* interstitial O near the interfaces of HfO2 on an interfacial SiO2 layer on Si(001), 0.6 Å into the Si from interface 1, the upper (001) face of Si against SiO2, bonded to 2 Si at charge 0, bonded to 2 Si at charge -2: DFT-r2SCAN (remark: one site in one model; one charge is only metastable; its rebonding leaves an atom further out short of a bond; not converged with the cell's size; its depth differs with its charge; the same calculation in HSE06 missed its lab check) defect level (-1/-2) above EV of silicon 1.05 eV
* decomposition SiH2N(CH3)2* → N(CH3)2* + SiH2* on MoSi2(110) (tetragonal, Mo/Si-terminated): RPBE//rev-vdW-DF2 forward activation barrier from the adsorbed reactant 0.61 eV